Ta2NbMoS8 (Pmm2, #25), neutral S monovacancy (next to 2 Nb and 1 Ta), 24-atom supercell by HSE06+D3(BJ) → density of states within about 0.4 eV of the Fermi level 0.284 states/eV per atom